First-principles data

Within r²SCAN+rVV10 with HSE06 band edges, a Pm dopant on a Hg site (Pm$_\text{Hg}$) in mercury telluride [No. 154] (optimal growth conditions for forming the defect) (remark: further charges may be stable) is found to have a formation energy at the VBM for charge state +1 of 0.56 eV and a formation energy at the VBM for charge state -1 of 2.33 eV. Within r²SCAN with HSE06 band edges, Ti on Ga's site in Ga4TiO8 [C2/m] (site 4i at 0.24 0 0.64, in the growth that favours it most) (remark: further charges may be stable) is found to have a formation energy with the Fermi level at midgap of -1.19 eV. The (110) surface of Ti3NiAl2O [Fd-3m] (ending in half a plane of Al over Ti2NiAl2O) was studied in r2SCAN meta-GGA, where its work function φ equals 3.94 eV. Within HSE06 hybrid DFT, a F–B defect pair (F$_\text{C}$–B$_\text{Si}$) in 4H-silicon carbide is found to have a complex binding energy for B$_\text{Si}^{-1}$ + F$_\text{C}^{+3}$ -> (B$_\text{Si}$-F$_\text{C}$)$^{+2}$ (positive means attraction) of 3.08 eV and a complex binding energy for B$_\text{Si}^{-1}$ + F$_\text{C}^{+1}$ -> (B$_\text{Si}$-F$_\text{C}$)$^{0}$ (positive means attraction) of 1.77 eV. V$_{4}$S$_{9}$Br$_{4}$ [No. 129] was studied in r²SCAN+rVV10, where its exfoliation energy equals 12.7 meV/Å², its exfoliation energy E$_{exf}$ equals 45 meV/atom, its IE (monolayer) equals 5.77 eV, its χ (monolayer) equals 4.83 eV and its vertical distance between the top and bottom atoms of a layer equals 5.03 Å. Within r2SCAN meta-GGA, VW$_{3}$ [No. 225] is found to have a calculated band gap E$_{g}$ of 0.00 eV. Within r²SCAN+rVV10, the (010) surface of La6OsI10 [P-1] (ending in I over I and LaI) is found to have an outward shift δz of outer I atoms with respect to mid-slab of -0.01 Å. Within r²SCAN+rVV10, TaO2At [Cmcm] is found to have a formation energy from the elements of -2.28 eV atom⁻¹. Within r²SCAN with HSE06 band edges, a N dopant on an O site (N$_\text{O}$) in 2H delafossite copper aluminum oxide (remark: further charges may be stable) is found to have an E(0/−1) - E$_{VBM}$ of 0.83 eV and an E$_{CBM}$ - E(0/−1) of 2.66 eV. A S dopant on an O site (S$_\text{O}$) in SnTaO$_{3}$ [No. 5] (Wyckoff 4c, x = 0.15, y = 0.63, z = 0.34) was studied in HSE06 hybrid DFT, where its E(+2/+1) - E$_{VBM}$ equals 0.06 eV, its E$_{CBM}$ - E(+2/+1) equals 0.00 eV, its E(+1/0) - E$_{VBM}$ equals 0.06 eV and its E$_{CBM}$ - E(+1/0) equals 0.00 eV. Within r2SCAN meta-GGA, the (100) facet of magnesium boron nitride [No. 123] (outermost layer half a layer of Mg$_{2}$N, subsurface MgBN$_{2}$, from the bulk band edges) is found to have an E$_{vac}$ − E$_{VBM}$ of 2.93 eV. Within r2SCAN meta-GGA, the (112) facet of AgPtTeO$_{6}$ [No. 15] (outermost layer 2 O, subsurface 2 O and PtTe) is found to have a half the trace of the surface stress tensor (tensile positive) of 1.2 N/m. Within r²SCAN with HSE06 band edges, an aluminum vacancy (VAl) in Al1 La3 S7 Zn1 [P6$_3$, hexagonal] (remark: further charges may be stable) is found to have an E(+3/+2) - E$_{VBM}$ of 0.96 eV, an E$_{CBM}$ - E(+3/+2) of 2.35 eV, an E(+2/+1) - E$_{VBM}$ of 0.97 eV, an E$_{CBM}$ - E(+2/+1) of 2.34 eV, an E(+1/−1) - E$_{VBM}$ of 1.31 eV and an E$_{CBM}$ - E(+1/−1) of 2.00 eV. A random alloy of In0.622Al0.378Sb [F-43m] was studied in HSE06 hybrid DFT, where its bandgap E$_{g}$ (VBM → CB at L) equals 1.35 eV and its band gap from the valence band maximum to the conduction band edge near k = (0.39, 0.39, 0.39) equals 1.42 eV. Within r²SCAN+rVV10, thallium selenite [No. 12] is found to have an energy above hull (E$_{hull}$) of 14 meV/atom, a cohesive energy (E$_{coh}$) of 3.58 eV atom⁻¹, a density ρ of 7.32 g/cm^3 and a spin-orbit-corrected formation energy per atom of -0.868 eV atom⁻¹. Within r²SCAN with HSE06 band edges, a H interstitial (H$_\text{i}$) in InTa(PO$_{4}$)$_{2}$(SO$_{4}$) [No. 9] is found to have a zero-phonon transition energy for hole capture by the q = 0 defect of 3.69 eV, a lattice relaxation energy for hole capture by the 0 charge state of 1.07 eV, a mean phonon energy E$_{ph}$ for capture of a hole by the 0 charge state of 110 meV, a classical barrier for nonradiative hole capture in charge state 0 of 1.60 eV, a photoluminescence peak energy for radiative recombination of a valence-band hole with the defect in charge state 0 of 2.62 eV and a PL band width W(300 K) for hole capture by the 0 state of 0.82 eV. Within r2SCAN meta-GGA, cubic double perovskite strontium chromium rhenium oxide is found to have a N(E$_{F}$) including spin-orbit coupling of 0.26 per eV per atom. Within r²SCAN+rVV10, the (112) facet of MgMnSe$_{2}$ [No. 115] (outermost layer MgMnSe$_{2}$, subsurface MgMnSe$_{2}$, from the bulk band edges) is found to have an E$_{vac}$ − E$_{VBM}$ of 6.21 eV. Within HSE06 hybrid DFT, the random-alloy phase of Ge$_{x}$Mg$_{1-x}$Se (x = 0.938) [No. 62] is found to have a calculated SOC-corrected band gap of 1.44 eV and a calculated smallest direct gap of 1.47 eV. Within r²SCAN with HSE06 band edges, InPS4 [I-4] is found to have a p-type pinning energy E$_{pin}$(p) − E$_{VBM}$ of 0.39 eV. The (001) facet of Ca$_{4}$Ru$_{2}$O$_{9}$ [No. 14] (outermost layer O, subsurface O and O) was studied in r2SCAN meta-GGA, where its surface energy σ equals 1.58 J/m^2. Within DD-RSH-CAM, Sn on S's site in 2H-WS2 [P63/mmc] is found to have an E(+1/0) - E$_{VBM}$ of 0.06 eV, an E$_{CBM}$ - E(+1/0) of 1.56 eV, an E(0/−1) - E$_{VBM}$ of 0.72 eV, an E$_{CBM}$ - E(0/−1) of 0.90 eV, an E(−1/−2) - E$_{VBM}$ of 1.22 eV and an E$_{CBM}$ - E(−1/−2) of 0.40 eV. Within r2SCAN meta-GGA, the (111) facet of WRu$_{3}$ [No. 221] (outermost layer WRu$_{3}$, subsurface WRu$_{3}$) is found to have a work function φ of 4.82 eV. Al on Zr's site in Pb5ZrTi4O15 [Cmm2] was studied in r²SCAN with HSE06 band edges (remark: further charges may be stable), where its number of unpaired electrons in the 0 charge state equals 1 and its number of unpaired electrons in the -1 charge state equals 0.00.